DFT results

| compound | space group | functional | remark | total energy with respect to the I-4 structure [meV per atom] |
|---|---|---|---|---|
| Ag2ZnSnS4 | I-42m | r2SCAN | - | 19.58 |
| Cu2PbS4Zn | Pmn2_1 | r2SCAN+D3(BJ) | doubtful: it includes the strain energy of another functional's geometry | 8.99 |
| defect stannite ZnIn2Se4 | I-42m | MACE-MPA-0 (machine-learned potential) | - | -0.96 |
| LiH2N | P42/ncm | vdW-DF-C09 | - | 17.14 |